titanium dibromide (R3m, no. 160) was studied in PET-OMat-S+D3(BJ) (machine-learned potential), where its minimum optical phonon frequency ω_min at the Γ point (imaginary modes negative) equals 119.5 1/cm.

Within DFT (r2SCAN), In2TiZn (P4/mmm, no. 123) is found to have an atomic volume of 18.5 A^3/atom.

Within DFT (PBEsol), NiAs-type scandium monotelluride (+2% biaxial strain in the (11-20) plane, other dimensions held) is found to have a minimum optical phonon frequency ω_min at the Γ point (imaginary modes negative) of 111.4 1/cm.

Ag2Se3TeY2 (Cm, no. 8) was studied in TASK, where its reciprocal of the direction-averaged inverse hole effective mass equals 0.489 mₑ.

Within MACE-MPA-0 (machine-learned potential), AuNiTi2 (P4mm, no. 99) (+2.4% biaxial strain in the (100) plane) (remark: without LO-TO splitting) is found to have a highest phonon wavenumber at q = 0 (without LO–TO splitting) of 275 1/cm.

PtRh3 (P4/mmm, no. 123) (on the lattice of PtAu3) was studied in HISS, where its theoretical band gap Eg equals 0.00 eV.

Within HSE06+D3, HfI6Ru (P-31m, no. 162) (-0.75% biaxial strain in the (0001) plane) (remark: without LO-TO splitting) is found to have a highest phonon wavenumber at q = 0 (without LO–TO splitting) of 208 1/cm.

Within DFT (r2SCAN), CoTa2 (I4/mcm, no. 140) (-2% biaxial strain in the (001) plane) is found to have a theoretical band gap Eg of 0.00 eV. When unstrained CoTa2 (C16, I4/mcm) is measured, the band gap is 0 eV (a metal, no gap).

AuCaGe2Pt (I-4m2, no. 119) was studied in BLYP, where its DOS within ~0.2 eV of EF equals 0.465 states/eV per atom.

Within SevenNet-0 (machine-learned potential), Ag3AlGa2Se6 (C2, no. 5) is found to have a Hill shear modulus of 13.37 GPa, an aggregate Young's modulus Y (VRH) of 36.62 GPa, a maximum zone-centre phonon frequency ω_max of the modelled cell of 309.9 1/cm, an excess enthalpy over a mechanical mixture of P-4m2 AgAlSe2 and P-4m2 AgGaSe2 of 1.530 meV/atom, a ν_VRH of 0.369 and an aggregate compressional wave velocity VP of 3.522 km/s.

Na2InGaSe4 (I-4) was studied in WC, where its formation energy per atom equals -0.84 eV/atom.

Al3Ti2Zn (Cmmm, no. 65) was studied in MS-B86bl, where its DOS within ~0.2 eV of EF equals 0.473 states/eV per atom.

Pb3Hg5S6Se2 (P3m1) was studied in hybrid DFT (HSE06) (remark: doubtful: it includes the strain energy of another functional's geometry), where its formation energy per atom equals -0.27 eV/atom.

Cd2SSe (R3m, no. 160) (+3% biaxial strain in the (0001) plane, other dimensions held) was studied in HSEsol, where its theoretical band gap Eg equals 1.39 eV.

Within hybrid DFT (HSE06), Ga5N4Sb (Cm, no. 8) is found to have a formation energy per atom of -0.15 eV/atom.

Rb2AuCuTe2 (P-6m2) was studied in vdW-DF (remark: doubtful: it includes the strain energy of another functional's geometry), where its formation energy per atom equals -0.66 eV/atom.